Computed values

Q: What does optB88-vdW//rev-vdW-DF2 give for the reaction Ru(dmpd)2* → Ru(CH3C(CH)CHC(CH2)CH3)(dmpd)* + H* on Ru(0001) precovered with 7.5 CO per nm² (1.59 nm² cell, dmpd: 2,4-dimethylpentadienyl) (remark: the same calculation in rev-vdW-DF2 missed its lab check on clean surfaces' barriers; any barrier to entering the layer is left out)?
A: The apparent activation barrier, referenced to the gas-phase reactant is -0.51 eV.

Task: estimate the RPBE//rev-vdW-DF2 result for the reaction Ir(acac)3* → Ir(acac)2* + acac* on Ir(111) precovered with 3.1 C2H5 per nm² (1.61 nm² cell, acac: acetylacetonate) (remark: any barrier to entering the layer is left out; DFT didn't follow the whole path).
Answer: apparent activation barrier, referenced to the gas-phase reactant 5.13 eV

Task: estimate the RPBE//rev-vdW-DF2 result for the reaction MoO2I2* → MoOI2* + O* on Mo(321) precovered with 10.8 H per nm² (1.11 nm² cell) (remark: the layer rearranges into a higher form than its reference, and a lower one may exist).
Answer: apparent activation barrier, referenced to the gas-phase reactant -2.29 eV and transition-state destabilization relative to the clean surface, both energies referenced to the gas (positive = less stable) 2.43 eV